Computed values

PET-OMat-S (machine-learned potential) run on Pd4GeSi [P4mm, no. 99] finished: K0 = 153 GPa